DFT results

Formula & Space group & System & Theory & Remark & Result \\
\hline
TiSiO$_4$ & No. 216 & neutral silicon-on-titanium antisite defect, 24-atom supercell & PBE0 & - & computed widest band gap in the vicinity of the Fermi level 6.164 eV; computed HOMO-LUMO gap 6.164 eV \\
CN & - & thin (010)-oriented layer, approximately 11 Å thick & HSE & - & computed energy gap 0.00 eV \\
ordered K$_{0.8}$Na$_{0.2}$At & No. 166 & (11$\bar{2}$0)-oriented surface, slab thickness = 5.0 Å & HSEsol & doubtful: it includes the strain energy of another functional's geometry & surface energy σ 0.15 J/m² \\
clausthalite (PbSe) & - & nickel on the lead site, 1-in-16 replacement & r²SCAN+rVV10 & - & net spin magnetization integrated over the cell 2 Bohr magnetons; maximum atom-resolved spin moment 1.433 Bohr magnetons \\
Co3Zn & P4/mmm & (110) surface, 5.3 Å film & r²SCAN & - & work function 4.39 eV \\
ordered Sc$_{0.2}$In$_{0.8}$N & No. 8 & tin on the indium site (site 4 of 4), 1-in-12 replacement & r²SCAN & - & substitution energy 0.47 eV \\
Sr$_2$Na$_4$SeS$_3$ & No. 8 & - & GGA-PBEsol & - & electron band mass 0.26 m_0 \\
RuAsP & No. 10 & neutral arsenic-on-ruthenium antisite defect (next to 2 As and 4 P), 24-atom cell, chemical potentials of the pure elements & WC & doubtful: it includes the strain energy of another functional's geometry & defect formation energy 4.17 eV \\
Rh$_3$Bi$_2$S$_2$ & No. 199 & bromine on the sulfur site, 1-in-8 replacement & MS-PBEl & - & average DOS within approximately ±0.4 eV of the Fermi level 0.492 states/eV per atom \\
2H-TaSe$_2$ & No. 194 & lead on the tantalum site, Pb doping level: 5.56% & r²SCAN+D3(BJ) & - & lattice parameter a 3.475 Å; cell parameter along the c axis 12.96 Å; ⟨d$_{NN}$⟩ (dopant site, 6-fold coordination) 2.801 Å; ΔV$_{atom}$/V$_{atom}$ 1.498 % \\
Cs$_4$Rb$_4$TeSe$_3$ & No. 107 & - & SevenNet-0 (machine-learned potential) & - & transverse elastic wave velocity in the polycrystal 1.194 km/s; Debye temperature from elastic constants 108.1 K \\
TaVFe & No. 125 & - & MACE-MPA-0 (machine-learned potential) & - & formation energy -0.07 eV atom⁻¹ \\
ordered Ba$_{0.5}$Sr$_{0.5}$ & No. 141 & (110)-oriented surface, slab thickness = 10.1 Å & HSE & - & computed energy gap 0.00 eV \\
AgMnSe$_2$ & No. 160 & magnesium on the manganese site, 1-in-7 replacement & HSE & not the ground state & average DOS within approximately ±0.4 eV of the Fermi level 0.262 states/eV per atom; electron spin polarization in an energy window around E$_F$ 97.66 %; net spin magnetization integrated over the cell 23 Bohr magnetons; maximum atom-resolved spin moment 4.125 Bohr magnetons \\
ScZr$_8$ & - & thin (10$\bar{1}$0)-oriented layer, t$_{film}$ ≈ 7 Å, surface ∥ parent {11-20}_hex & GGA-PBEsol & - & work function 4.24 eV \\
Mg$_2$C$_3$ & No. 12 & (100)-oriented surface, slab thickness = 18.6 Å & GGA-PBEsol & - & ionization potential 4.04 eV \\
alpha-LiN$_3$ & - & - & HISS & - & computed energy gap 5.58 eV \\
TaPd2Zn & P4/mmm & (110) surface, 4.0 Å film & GGA-PBEsol & - & work function 4.47 eV \\
cinnabar-type HgSe & No. 154 & manganese on the mercury site, 1-in-12 replacement & r²SCAN+rVV10 & - & net spin magnetization integrated over the cell 5 Bohr magnetons; maximum atom-resolved spin moment 4.439 Bohr magnetons \\
MnCo$_3$Pt$_7$Ni$_5$ & No. 44 & - & r²SCAN & - & formation energy -0.18 eV atom⁻¹ \\
LuAuIn & No. 157 & cadmium on the gold site (next to 3 In and 6 Lu), 1-in-9 replacement & HSE & - & average DOS within approximately ±0.4 eV of the Fermi level 0.220 states/eV per atom \\
SnGe3 & C2 & (100) surface, 4.2 Å film, hydrogen-capped & HSE & - & computed energy gap 2.34 eV \\
half-Heusler ErAuSn & F-43m & neutral Li interstitial, 24-atom cell & HSE & - & electron spin polarization in an energy window around E$_F$ 7.35 %; net spin magnetization integrated over the cell 24.23 Bohr magnetons; maximum atom-resolved spin moment 3.026 Bohr magnetons \\
V$_3$Co$_7$ & No. 12 & - & MACE-MPA-0 (machine-learned potential) & - & lowest zone-center optical phonon frequency (negative if imaginary) 118.7 cm⁻¹ \\
Au$_4$CdSb$_3$ & No. 65 & - & GGA-PBEsol & - & mean atomic volume 22.3 Å³/atom \\
Sr$_5$AgZn$_4$ & No. 123 & (101)-oriented surface, slab thickness = 7.5 Å & GGA-PBEsol & - & surface energy σ 0.70 J/m² \\
Nb$_3$WC$_4$ & No. 42 & - & RPA@r²SCAN & - & formation energy -0.20 eV atom⁻¹ \\
BaPd$_2$Al & No. 166 & - & GGA-PBEsol & - & average DOS within approximately ±0.4 eV of the Fermi level 0.452 states/eV per atom \\
SrMg$_2$Ir$_2$ & No. 139 & - & PET-OMAD-S (machine-learned potential) & - & mean atomic volume 20.9 Å³/atom \\
brannerite-type ZnV$_2$O$_6$ & - & - & r²SCAN & - & formation energy -2.36 eV atom⁻¹ \\
YVN$_2$ & No. 194 & neutral yttrium-on-vanadium antisite defect, 32-atom cell, chemical potentials of the pure elements & r²SCAN & - & defect formation energy 0.35 eV \\
LuZn$_{12}$ & No. 12 & gallium on the zinc site (10-fold site), 1-in-24 replacement & PET-MAD-S 1.6 (machine-learned potential) & - & substitution energy 0.30 eV \\